First-principles data

Crystal  Symmetry  Functional  Net moment [μB/atom]
InHfPd$_2$  Fm$\bar{3}$m, #225  r2SCAN+D4  0.00
Mn$_3$B$_4$  Immm, #71  AM05  0.27